Computed values

ωB97X-D3(BJ) predicts that the reactant adduct in the vapor-phase ligand-exchange step WH₂Cl₄ + BH₃ → WH₃Cl₃ + BH₂Cl (singlet) has an entropy at 298 K and 1 bar relative to the separated reactants of -154.5 J/(mol K), a W-B distance (additional bond between the two reactants) of 2.39 Å, a W-B Mayer bond order (additional bond between the two reactants) of 0.50, a H-B distance (additional bond between the two reactants) of 1.39 Å, a H-B Mayer bond order (additional bond between the two reactants) of 0.36 and a total Hirshfeld charge on the first reactant's atoms of 0.14 e.
HSE gives interstitial Si near the interface of SiO2 on Si(001) (model 3) (2.3 Å into the amorphous SiO2 from interface 1, bonded to 2 O + 2 Si at charge +2, bonded to 3 Si at charge -2) (remark: one site in one model; one charge is only metastable; includes a wider rearrangement of the stack; the defect moves or rebonds away from this site; not converged with the cell's size; its depth differs with its charge; this method missed its lab check; includes rebonding) a mass-weighted displacement ΔQ between the charge states (0/-2) of 23.1 amu^½ Å.
PBEsol + Landauer transport gives Ta at the Σ9 (114)[1-10] symmetric tilt grain boundary in bcc W (substituting for W, 2.35 solute atoms per nm²) (remark: the same calculation in r2SCAN missed its lab check on pure metals' clean boundaries; may not be converged) a specific resistance added to the clean boundary's of -0.050 fΩ m², a specific resistance of 1.17 fΩ m², a mean electron reflection probability of 52.7 % and a Landauer conductance per area of 0.4496 ×10¹⁵ S/m².
ωB97X-D3(BJ) gives an intermediate of the gas-phase ligand exchange Nb((CH3)3CN)(N(CH3)2)3 + AlH(CH3)2 → NbH((CH3)3CN)(N(CH3)2)2 + Al(N(CH3)2)(CH3)2 (singlet, with both the old and the new bonds) a Nb-N distance (bond that the reaction breaks) of 2.19 Å, a Nb-N Mayer bond order (bond that the reaction breaks) of 0.53, a Al-H distance (bond that the reaction breaks) of 1.66 Å, a Al-H Mayer bond order (bond that the reaction breaks) of 0.58, a Nb-H distance (bond that the reaction forms) of 2.18 Å and a Nb-H Mayer bond order (bond that the reaction forms) of 0.29.
RPBE//r2SCAN+rVV10 predicts that the ligand transfer F* + AlCl3 → Cl* + AlFCl2, which hands Cl to a top Li atom (originally bonded to 5 F) on LiF(100) surface (1.18 nm² cell) (remark: r2SCAN+rVV10 missed its lab check on barriers; a higher saddle may lie on the way; a lower path may exist) has an activation barrier (from the adsorbed state) of 1.02 eV, a transition-state energy (relative to the separated reactants) of 0.08 eV, a reverse barrier (from the adsorbed products) of 0.65 eV and an overall barrier (largest rise from any state to a later one, desorption included) of 1.17 eV.
DD-r2SCAN gives C on the O site (C_O) in rutile SnO₂ (space group P4₂/mnm, tetragonal) (net spin 0 μB at charge +4 and 1 μB at charge +3, in a metastable form at charge +3) (remark: it has rearranged away from the named sites; one charge is never the lowest (negative U); the same atoms are lower as another defect; an unsure charge correction; such values missed their lab check) a relaxation energy (charge +4, from the geometry of charge +3) of 1.13 eV, a Huang Rhys factor (charge +4, from the geometry of charge +3) of 37, an effective phonon energy (charge +4, along the +4/+3 configuration coordinate) of 26 meV, an effective phonon energy (charge +3, along the +4/+3 configuration coordinate) of 24 meV and an emission width at 0 K (hole capture at charge +3) of 0.50 eV.
rev-vdW-DF2//r2SCAN+rVV10 predicts that the etch step Cl(g) → Cl (on the site's own Ge), with none of the surface's bonds parted, though Ge-Ge is stretched to 3.0 Å (the first reaction of Cl• near the Ge-Si dimer bond of (*Ge)2(*SiCl)GeCl) on Si0.5Ge0.5(100)-(2×1), with one Cl on each dimer atom (at a site where one Ge atom starts bonded to Cl at 2.16, Ge at 2.44, Ge at 2.45, Si at 2.47 Å, 1.22 nm² cell) (remark: not checked against measurements; one random arrangement of the alloy; without the halogen atom's spin-orbit coupling) has an adsorption energy before reaction (negative if bound) of -0.36 eV.
HSE06 on r2SCAN+rVV10 geometries predicts that an unsupported (001) nanosheet comprising 2 cationic layers of orthorhombic Pca21-ZrO₂ (polar axis c, with 2 H2O taken up on each face per 27 Å² cell) (remark: this method missed its lab check; it may have no barrier to the lower form; sensitive to the arrangement of H; only metastable; the k-mesh can miss a band edge) has an ionisation energy (from the bulk band edge, polarization's positive face) of 6.44 eV and an ionisation energy (from the bulk band edge, polarization's negative face) of 6.76 eV.
r2SCAN-D4/SMD//B3LYP-D4 gives H₃O⁺-assisted hydrolysis of SiF₃–OSi(OH)₃ (a cluster mimicking SiO₂) at the Si–O bond in water (no further explicit waters, etchant at 1 mol/L, associative path) (remark: this method missed its lab check; with so few waters the barrier may be far off) a Gibbs energy barrier at 25 °C (largest rise from the reactants or any minimum reached first) of 108.7 kJ/mol and a log10 of the Eyring rate per bond in s⁻¹ (25 °C, 1 mol/L of etchant) of -6.2.
r2SCAN+rVV10 gives wurtzite ZnO containing 8.33 at.% cadmium relative to total cations ((0001) film at -1% biaxial strain, one quasi-random Zn44Cd4O48 cell) an effective coordination number of Zn of 4.0, a mean bond length of Zn of 1.963 Å, an effective coordination number of Cd of 4.0, a mean bond length of Cd of 2.159 Å, an effective coordination number of O of 3.9 and a mean bond length of O of 1.972 Å.
HSE predicts that Cu on the Ga site (Cu_Ga) in ordered Ga₀.₅Al₀.₅Sb (space group P4̄m2, tetragonal) (an ordered alloy) has a distance from the Cu atom to its nearest neighbour, Sb (charge -1) of 2.54 Å, a displacement of the Cu atom from the lattice site (charge -1) of 0.01 Å, a distance from the Cu atom to its nearest neighbour, Sb (charge -2) of 2.54 Å and a displacement of the Cu atom from the lattice site (charge -2) of 0.01 Å.
GGA-PBEsol gives Na and B co-doped wurtzite ZnO (16.7% and 16.7% of cation sites, respectively) (stress-free, one quasi-random Zn32Na8B8O48 cell) (remark: the same calculation in r2SCAN+rVV10 missed its lab check) an optical permittivity perpendicular to c of 4.07 and an optical permittivity along c of 4.17.